crystal & symmetry & method & formation energy per atom [eV per atom] \\
\hline
HfZr3N (hafnium zirconium nitride) & Cm & r²SCAN & -0.80 \\